Compound	Symmetry	lab value	Method	a-axis length [Å]
TlCl	Pm-3m	a = 3.837 Å (CsCl type)	optB88-vdW	3.841